Computed values

cubic yttrium(III) oxide [#206], Hf-for-Y substitution paired with an O vacancy defect (HfY–VO), charge +1, on the Y site with 6 O at 2.25 to 2.33 Å / r2SCAN meta-GGA (remark: such values missed their lab check, which had only other elements) / ΔEB(Y 3d) relative to the perfect crystal (initial state, mean of 2 atoms 2.8 Å from the defect centre): 0.34 eV / initial-state chemical shift of the yttrium 3d binding energy for one atom 3.1 Å from the centre of the defect, referenced to the perfect lattice: 0.34 eV / initial-state chemical shift of the yttrium 3d binding energy for one atom 3.6 Å from the centre of the defect, referenced to the perfect lattice: 0.38 eV / initial-state chemical shift of the yttrium 3d binding energy for one atom 3.9 Å from the centre of the defect, referenced to the perfect lattice: 0.37 eV / ΔEB(Y 3d) relative to the perfect crystal (initial state, mean of 2 atoms 4.0 Å from the defect centre): 0.36 eV